Simulation summary

## GaBNSb (P3m1)
vdW-DF-cx results
DOS within ~0.2 eV of E_F: 0.128 states/eV per atom

## ordered In0.5Ga0.5Se, neutral missing selenium atom (V_Se) (next to 3 In) in a sheet, +2% in-plane biaxial strain, 36-atom supercell
PBE+D3 results
remark: doubtful
E_vac − E_VBM: 5.4 eV

## In11SiGa4Te4Se12 (P3m1)
PBE+D3(BJ) results
calculated HOMO-LUMO gap: 0.000 eV

## (010)-oriented Si5C3 surface (Cm), t_film = 4.8 Å
DFT-PBEsol results
surface energy σ: 1.3 J m-2

## ordered Hf0.5Ti0.5GeSi (F222)
DFT-PBEsol results
DOS within ~0.2 eV of E_F: 0.348 states/eV per atom

## Ge3Si (P63mc), neutral Ge interstitial, 32-atom cell
DFT-PBE results
largest displacement of a host atom: 0.175 Å

## CuBiOTe (P4/nmm), neutral Bi-on-Te antisite, 32-atom cell, from the pure elements
DFT-PBE results
E_form: 1.0 eV

## (001)-oriented tantalum pentoxide surface (C2/m), t_film = 6.9 Å
DFT-PBEsol results
conduction band minimum below the vacuum level: 3.8 eV
experimental value: Ta2O5 (phase not stated): electron affinity = 3.3 eV

## CrTaN2 (P3m1)
optB86b-vdW results
DOS within ~0.4 eV of E_F: 0.562 states/eV per atom
spin polarisation of the electronic states near the Fermi level: 4.18 %
largest on-site spin moment: 1.724 Bohr magnetons

## CdBe3SSe3 (R3m), Sb substituting for S, 1 in 4
DFT-r2SCAN results
remark: doubtful
M_tot per cell: 1 Bohr magnetons

## hexagonal dinickel phosphide, neutral phosphorus on the nickel site (P_Ni) (11-fold site), supercell of 27 atoms, under nickel-rich conditions
LAK results
remark: doubtful: it includes the strain energy of another functional's geometry
E_form: 4.6 eV

## TaZrS2Se2 (Pm), atomically thin sheet, N = 2 layers
r²SCAN+rVV10 results
remark: doubtful
DOS within ~0.2 eV of E_F: 0.396 states/eV per atom

## ScSbSeTe2 (R3m)
PBE+D3(BJ) results
enthalpy of formation: -0.8 eV atom⁻¹

## zinc-blende CdSe (F-43m), (110) surface, 10.7 Å film
DFT-PBE results
remark: doubtful: it includes the strain energy of another functional's geometry
surface energy σ: 0.3 J m-2

## CsGaS2-mC16 (C2/c), (001) surface, 8.3 Å film
HSE06@PBE results
calculated E_g: 3.8 eV

## (100)-oriented Pd2CaAs2 surface (I4/mmm), t_film = 8.7 Å
RPBE results
remark: doubtful
DOS within ~0.2 eV of E_F: 0.436 states/eV per atom